{"compound": "orthorhombic Ti2CaO4", "space_group": "Cmcm", "method": "r2SCAN+U", "formation enthalpy [eV per atom]": -3.28}
{"compound": "orthorhombic VNd7O4Se8", "space_group": "Pbam", "system": "(0 1 0) surface plane", "method": "DFT-r2SCAN", "adsorption energy of the undissociated CH4 molecule with the r²SCAN meta-GGA [eV]": -0.28}
{"compound": "La12Sn3TcO24", "space_group": "R-3", "method": "DFT-r2SCAN", "volume [Å3/atom]": 17.3}
{"compound": "tetragonal AlIr4Co3", "space_group": "P4/mmm", "system": "(1 1 2) surface plane", "method": "DFT-r2SCAN", "remark": "on (112), with the saddle 0.01 eV below the gas", "energy barrier for dissociating gaseous H2O on the surface (r²SCAN) [eV]": 0.00}
{"compound": "triclinic Ag3BiRu2S6O24", "space_group": "P-1", "method": "DFT-r2SCAN", "maximum magnetic moment on an individual atom [μ_B]": 0.62, "volume magnetization μ0M [T]": 0.00, "energy of the lowest non-ferromagnetic order relative to the ferromagnetic state [meV per magnetic atom]": -4}
{"compound": "Li3InSiSe5", "space_group": "Pna21", "method": "r2SCAN+rVV10", "shear modulus [GPa]": 15, "Young's modulus [GPa]": 38}
{"compound": "cubic Ni3Pr3Sb4", "space_group": "I-43d", "method": "DFT-r2SCAN", "formation enthalpy [eV per atom]": -0.86}
{"compound": "orthorhombic Sn9CuIrK4", "space_group": "Fmm2", "method": "r2SCAN+rVV10", "flatness of the minimum-surface-energy crystal shape": 1.07, "percentage area of the main crystallographic form in the equilibrium habit [%]": 38, "Wulff-averaged surface energy [J/m2]": 0.20, "formation energy ΔEf for a 5 nm crystallite [eV per atom]": -0.134}
{"compound": "triclinic Mg3Gd4CaLi4Si4O16F8", "space_group": "P1", "method": "an estimate of Ce³⁺'s light (r2SCAN+U ΔSCF and a learned potential's force constants)", "estimated Ce³⁺ Stokes shift [eV]": 0.37, "estimated FWHM of each of the two Ce³⁺ emission bands at 300 K [meV]": 259}
{"compound": "CsNO3", "space_group": "R3m", "system": "(01-15) surface", "method": "r2SCAN+rVV10", "γ_surf [J/m2]": 0.20}
{"compound": "orthorhombic Ru2ThBaSi2", "space_group": "Pmma", "method": "DFT-r2SCAN", "volume [Å3/atom]": 23.3}
{"compound": "orthorhombic CoNb5", "space_group": "Cmmm", "system": "(1 0 0) surface plane, no spin", "method": "DFT-r2SCAN", "electron work function [eV]": 4.45}
{"compound": "orthorhombic WBAs", "space_group": "Cmcm", "method": "DFT-r2SCAN", "mass density [g/cm^3]": 10.66, "cohesive energy (E_coh) [eV per atom]": 5.68, "electronic density of states at the Fermi level N(EF) [per eV per atom]": 0.307}
{"compound": "hexagonal Ge3N4 (germanium nitride)", "space_group": "P-6", "method": "DFT-HSE06", "calculated Eg (direct) [eV]": 2.95}
{"compound": "monoclinic InCsB2N2", "space_group": "C2", "method": "r2SCAN+rVV10", "calculated band-gap energy [eV]": 0.00}
{"compound": "trigonal ordered In0.0625Ga0.9375As", "space_group": "P3m1", "method": "DFT-r2SCAN", "magnetization M [μB per atom]": 0.00}